DFT results

## CoPtNi2Al4 in P4mm, (110) surface, 8.1 Å film
HSE06 results
net magnetic moment: 0.18 μB/atom

## intermetallic TiMnAl2(110) slab in P4/mmm, 3.9 Å film
SOGGA results
net magnetic moment: 0.96 μB/atom

## intermetallic Co2NiAg(110) slab in P4mm, 5.5 Å film
r2SCAN results
net magnetic moment: 1.12 μB/atom

## LiNbO3-type LiUO3(11-20) slab, 10.8 Å film
PBEsol results
net magnetic moment: 0.20 μB/atom

## hafnium zirconium vanadium nitride Hf2Zr2VN5 in C2/m, (110) face, 11.9 Å film
HSE06 results
net magnetic moment: 0.11 μB/atom

## intermetallic CoNi3Cu4(11-20) slab in R3m, 4.9 Å film
r2SCAN results
net magnetic moment: 0.49 μB/atom

## intermetallic Co3Pt3Ni2(100) slab in Immm, 9.1 Å film
HSE06 results
net magnetic moment: 1.15 μB/atom

## intermetallic PdNi3(010) slab in C2/m, 3.9 Å film
r2SCAN results
net magnetic moment: 0.72 μB/atom